Simulation summary

* amorphous Ga-Zn mixed oxide with a molar Ga-to-Zn ratio of 1:2, O atom (of a hydroxyl; neighbours Ga at 1.88 Å (which has 4 O), Zn at 1.96 Å (4 O); H at 0.993 Å; 0.99 Å from the defect) at interstitial H (charge +1; as a hydroxyl; nearest metals Zn at 2.4 Å, Ga at 2.4 Å, Zn at 2.5 Å, Zn at 2.7 Å and Ga at 2.9 Å), spectral broadening 1 eV, measured ZnO peak used as the energy calibration standard: r2SCAN with a full core hole (remark: such values missed their lab check; a learned potential made the glass) leading-edge position of the O K-edge XAS at σ_abs = 0.25 Mb 533.87 eV, O K-edge XAS intensity-weighted average energy (IWAE, 528–548 eV) 539.74 eV, E_peak (O K-edge XAS, peak 1 of 2) 536.1 eV, O K-edge photoabsorption peak location (no. 2 of 2) 538.7 eV